DFT results

## t-HfO2, H_O
r2SCAN results
remark: this charge state isn't settled
Q_Bader(H), q = -5: -0.60 e

## interstitial H in a stack of orthorhombic Hf0.5Zr0.5O2 between TiN(111) electrodes with 5.6 more O per nm², 2.6 Å inside the electrode from interface 1, 6.3×10¹³ per cm²
PBEsol results
remark: one site in one model
charge state of the H atom by Bader charge partitioning: -0.37 e